DFT results

With rMS-RPBEl, we obtain for a substitutional As impurity at the Se site (As_Se) in a sheet of Bi₂S₂Se (1 in 7) a total spin moment per cell of 1 μ_B and a maximum spin magnetic moment on a single atom of 0.177 μ_B.
With PBEsol, we obtain for the neutral Ni self-interstitial (Niᵢ) in tetragonal nickel niobium germanide NiNbGe₂ (P4/nmm, #129) (32-atom cell) (remark: doubtful) a total spin moment per cell of 2.429 μ_B.
With r²SCAN+rVV10, we obtain for a substitutional Rh impurity at the Nb site (Rh_Nb) in ferroelectric lithium metaniobate (1 in 8) a total spin moment per cell of 2 μ_B and a maximum spin magnetic moment on a single atom of 0.917 μ_B.
Calculations on a substitutional Au impurity at the Mg site (Au_Mg) in monoclinic MgAl₂GeO₆ (C2/c, #15) (1 in 4) with mBJ yield a total spin moment per cell of 1 μ_B and a maximum spin magnetic moment on a single atom of 0.596 μ_B.
With TM, we obtain for a neutral missing H atom (V_H) (2-fold site) in tetragonal rubidium chromium hydride Rb₂CrH₅ (P4/mmm, #123) (32-atom cell) (remark: not the ground state) a total spin moment per cell of 13 μ_B and a maximum spin magnetic moment on a single atom of 3.204 μ_B.
Calculations on a substitutional Ag impurity at the Mg site (Ag_Mg) (site 2 of 2) in rhombohedral magnesium zinc tungsten oxide Mg₂ZnWO₆ (R3, #146) (1 in 8) with PBEsol+SOC yield a total spin moment per cell of 0.992 μ_B, a maximum spin magnetic moment on a single atom of 0.392 μ_B and a maximum magnitude of the site-projected orbital moment of 0.076 μ_B.
With optB88-vdW, we obtain for Ba substituting for Ti in LiNbO3-type MgTiO3 (R3c) (1 in 14) a total spin moment per cell of 2 μ_B and a maximum spin magnetic moment on a single atom of 0.379 μ_B.
Calculations on Zr substituting for Zn in wurtzite ZnS (P63mc) (1 in 18) with r²SCAN+rVV10 yield a total spin moment per cell of 1.999 μ_B and a maximum spin magnetic moment on a single atom of 1.006 μ_B.
Calculations on a neutral missing Zn atom (V_Zn) (site 6 of 6) in rhombohedral mercury zinc sulfide HgZn₃S₄ (R3m, #160) (48-atom cell) with r²SCAN+D3(BJ)-ATM (remark: doubtful: the moment doesn't fit the electron count, so bands are partly filled on this k-mesh) yield a total spin moment per cell of 0.750 μ_B and a maximum spin magnetic moment on a single atom of 0.100 μ_B.
With HSE06, we obtain for a substitutional Pb impurity at the Fe site (Pb_Fe) (4-fold site) in magnetite (ferrosoferric oxide) (Fd-3m, #227) (16.7% Pb) a total spin moment per cell of 24 μ_B and a maximum spin magnetic moment on a single atom of 4.121 μ_B.
Calculations on the neutral Mn self-interstitial (Mnᵢ) in orthorhombic rubidium manganese selenide Rb₂Mn₃Se₄ (Ibam, #72) (36-atom cell) with optB88-vdW (remark: not the ground state) yield a total spin moment per cell of 63 μ_B and a maximum spin magnetic moment on a single atom of 4.492 μ_B.
Calculations on Fe substituting for Ga (site 1 of 3) in InGa2As3 (Pmm2) (1 in 8) with LDA (remark: doubtful: the moment doesn't fit the electron count, so bands are partly filled on this k-mesh) yield a total spin moment per cell of 4.102 μ_B and a maximum spin magnetic moment on a single atom of 2.981 μ_B.
Calculations on a substitutional Ga impurity at the Sn site (Ga_Sn) in tetragonal iron manganese tin nitride Fe₂MnSnN (P4/mmm, #123) (12.5% Ga) with r²SCAN yield a total spin moment per cell of 64.59 μ_B and a maximum spin magnetic moment on a single atom of 3.244 μ_B.
With LDA, we obtain for a substitutional Ru impurity at the Al site (Ru_Al) in zinc-blende aluminium antimonide (1 in 16) a total spin moment per cell of 0.990 μ_B and a maximum spin magnetic moment on a single atom of 0.446 μ_B.
With PBEsol, we obtain for a neutral Mg vacancy (site 1 of 2) in Mg5ZnO6 (R32) (48-atom cell) a total spin moment per cell of 0.000 μ_B and a maximum spin magnetic moment on a single atom of 0.243 μ_B.
Calculations on the neutral N self-interstitial (Nᵢ) in cubic gallium mononitride (32-atom cell) with LDA yield a total spin moment per cell of 1.008 μ_B and a maximum spin magnetic moment on a single atom of 0.154 μ_B.